DFT results

[PBEsol] Ti5Ge3O (space group P63/mcm): volume = 13.9 Å³ per atom
[LDA] Rb2CaHgF6 (space group No. 225): volume = 17.0 Å³ per atom
[r2SCAN+rVV10] Ni12AlP3 (space group No. 123): volume = 10.4 Å³ per atom
[r2SCAN+D3(BJ)] Sn2CdS3 (space group Cmmm), Cmmm order: energy of formation = -0.56 eV per atom
[PBEsol] Mg2RuH6 (space group No. 225), +2% [111] uniaxial strain (remark: doubtful: two programs disagree under PBEsol): hole mass (harmonic mean over directions) = 8.525 m_e
[HSE06] USb2 (space group P4/nmm): net moment = 0.00 μB per atom
[BLYP] Ca6Mg2CN (space group No. 123), 1 GPa: density of states within about 0.2 eV of the Fermi level = 0.919 states/eV per atom
[MS2] AuIn2AsS2 (space group No. 119): energy of formation = -0.21 eV per atom